compound	symmetry	observed	functional	compression modulus [GPa]
Cd3Hg3Se2Te2S2	Cm, No. 8	-	DFT-PBEsol	49
VPtGe	P21/m	-	DFT-HSE06	210
YAlO3	P3m1, No. 156	YAlO3 (GdFeO3-type perovskite, Pnma): bulk modulus 192 GPa (isothermal, from high-pressure compression)	DFT-PBEsol	99
Ba5SrO2Se4	C2/m, No. 12	-	DFT-PBEsol	34
Ba2Ga	I4/mmm, No. 139	-	DFT-HSE06	15
Zr2Co2Ni	Immm, No. 71	-	DFT-PBEsol	176
Sr4Te3	R-3m, No. 166	-	PET-OMat-S+D3(BJ) (machine-learned potential)	24
HfZr5N6	P-6m2, No. 187	-	PET-MAD-S 1.6 (machine-learned potential)	238
TiIr2Zn	P4/mmm, No. 123	-	PET-OMAD-S (machine-learned potential)	229
Cs2SnBrI3	Immm, No. 71	-	DFT (LDA)	17
CaCdCu4	F-43m, No. 216	-	PET-MAD-S 1.6 (machine-learned potential)	80
Rh2CuGe	P4/mmm, No. 123	-	PET-OMat-S (machine-learned potential)	187